First-principles data

DFT (r2SCAN) gives Ti5C2N3 (Immm) (+1.5% biaxial strain in the (001) plane) a density of states N(E) averaged over approximately EF ± 0.2 eV of 0.349 states/eV per atom, a strain energy per atom of 8.283 meV/atom and an average in-plane stress (tensile positive) of 8.988 GPa.